Simulation summary

- Al2Ca (Fd-3m), antisite disorder, long-range order parameter 0.76, where 1 is ordered and 0 random: DFT (PBEsol) crystal density 2.40 g/cm³, volume change relative to the perfect crystal with the same number of lattice sites (uncertainty at least 0.5 percentage points) 3.7 %
- amorphous InGaZnO4 (a-InGaZnO4), Zn atom (with a share of the trapped electrons; neighbours O at 2.02, 2.05, 2.11 and 2.43 Å; nearest metal In at 2.69 Å; 2.67 Å from the defect) at interstitial H (charge -1; as a hydroxyl; nearest metals Ga at 2.3 Å, Ga at 2.4 Å, Ga at 2.7 Å, Zn at 2.7 Å and Zn at 2.7 Å): DFT (r2SCAN) (remark: not checked against measurements; a learned potential made the glass; the structure isn't a minimum in HSE06; it may ionize in a larger cell; metals trap two of the electrons, and in HSE06 such forms are almost never as stable as charge +1; includes a lasting rearrangement of the glass; without the cell's charged background, about 0.2 eV higher per unit of positive charge; with the core hole its sign may differ) initial-state Zn 1s binding energy relative to the average for zinc in the defect-free film 0.64 eV, Zn 1s BE shift (initial state only, same atom, defective minus pristine) 0.87 eV
- diamond(111), with one H on each top C atom, reaction C-H* + MoO2Cl2 → C-MoO2Cl* + HCl (ligand exchange on a hydrogen-ended surface), lateral cell area of 0.88 nm²: HSE06-D3(BJ)//r2SCAN+rVV10 with a ωB97M-V cluster correction (remark: not checked against measurements) E(separated products) − E(separated reactants) 1.40 eV, reaction energy to the adsorbed product state, referenced to the separated reactants, before desorption 1.12 eV, product desorption energy 0.28 eV
- a-InGaZnO (In:Ga:Zn = 2:1:2), O atom (bonded to 2 Ga and 1 Zn at 1.79 to 1.99 Å), pristine, quenched model 4: HSE06 on r2SCAN geometries (remark: such values missed their lab check; a learned potential made the glass) ¹⁷O quadrupole coupling C_Q (eQV_zz/h) -4.68 MHz